- monoclinic NbP₄Ta (Cm), Hf replacing Nb (HfNb), 1 in every 6 substituted: GGA-PBEsol substitution energy 0.01 eV
- hexagonal BrCl₂Na₃ (P6̄m2): MACE-MPA-0 (machine-learned potential) enthalpy of formation -1.80 eV per atom
- (100)-oriented tetragonal HfN₂Ti surface (P4/nmm), d_slab = 6.3 Å: rev-vdW-DF2 vacuum work function 3.74 eV
- (100)-oriented tetragonal AsCaFe₂P surface (I4mm), d_slab = 7.7 Å: GGA-PBEsol vacuum work function 4.07 eV
- 24R-silicon carbide, In replacing Si (InSi) (site 7 of 8), 4.17% In substitution: RPBE computed energy separation between the highest filled and lowest empty states 0.000 eV
- rhombohedral YAlO₃ (yttrium orthoaluminate) (R32), N replacing O (NO) (next to 2 Al and 2 Y), 8.33% N substitution: DFT-LDA net spin magnetization integrated over the cell 1 μB, largest local magnetic moment (spin contribution) 0.246 μB
- rhombohedral Ge₃Hf₃N₈ (R3), neutral interstitial N (Nᵢ), supercell size: 28 atoms: HSE06@PBE computed energy separation between the highest filled and lowest empty states 1.259 eV, net spin magnetization integrated over the cell 1 μB, largest local magnetic moment (spin contribution) 0.151 μB
- GeSiO4 (P21): GGA-PBEsol maximum zone-centre phonon frequency ω_max of the modelled cell 1143 1/cm
- Al4PAs3 (Amm2), neutral As interstitial, 64-atom cell, from the pure elements: r²SCAN (remark: doubtful: it includes the strain energy of another functional's geometry) formation enthalpy 3.71 eV
- rhombohedral BiSbSeTe₂ (R3m), two-dimensional crystal, 3 layers thick: GGA-PBE computed smallest valence-to-conduction band gap at the same k-point 0.209 eV
- hexagonal C₂In₂NaTl (P6̄m2), Cd replacing Tl (CdTl), 1 in every 4 substituted: WC (remark: doubtful: it includes the strain energy of another functional's geometry) substitution energy 0.64 eV
- monoclinic Hg₃Mg₄Se₂Te₆Zn (Cm): MACE-MPA-0 (machine-learned potential) bulk modulus K 36 GPa
- cubic antiperovskite AuCa₃N, C replacing N (CN), 25% C substitution: r2SCAN+D3(BJ) near-Fermi-level density of states (DOS, window half-width ≈ 0.4 eV) 0.528 states/eV per atom
- GaAl2P3 (P3m1), (11-20) surface, 5.8 Å film: HSE06@PBE computed electronic band gap 1.16 eV
- (112̄0)-oriented ferroelectric lithium niobate surface, d_slab = 10.3 Å: HSE06@PBE computed electronic band gap 5.05 eV [lab value: bulk LiNbO3 (R3c): band gap = 4.0 eV (approximate)]
- rhombohedral F₃LiV (R3c): PET-OMat-S (machine-learned potential) mean atomic volume 11.6 A^3/atom
- Ti4NbN5 (Immm), (001) surface, 15.0 Å film: GGA-PBEsol vacuum work function 3.10 eV
- (101̄0)-oriented wurtzite GeSi surface, H-terminated 16.9 Å slab: r²SCAN electron affinity 3.58 eV
- tetragonal Al₃BN₄ (P4̄2m), at a (001) biaxial strain of +2.4%: HSE06@PBE computed largest eigenvalue gap in the neighborhood of the Fermi level 4.358 eV, computed energy separation between the highest filled and lowest empty states 4.358 eV
- (101̄0)-oriented L11 CoPt surface (R3̄m), d_slab = 5.5 Å: GGA-PBE average nearest-neighbor distance 2.512 angstrom, film thickness t from the outermost nuclear positions 4.662 angstrom, shortest interatomic contact 2.443 angstrom
- trigonal Al₂N₆Sc₃Y (P3m1), neutral N vacancy (VN) (site 5 of 6), 48-atom supercell, elemental reference states: r²SCAN formation enthalpy 4.22 eV
- trigonal SiSn (P3m1), neutral interstitial Sn (Snᵢ), supercell size: 36 atoms: GGA-PBE computed energy separation between the highest filled and lowest empty states 0.000 eV
- trigonal AsBa₃O₁₄PTeZn₃ (P3): PBEsol+D3(BJ) (remark: doubtful: it includes the strain energy of another functional's geometry) enthalpy of formation -2.10 eV per atom
- Heusler FeCo2Ge (Fm-3m), (110) surface, 4.1 Å film: GGA-PBE magnetization M 1.33 μB/atom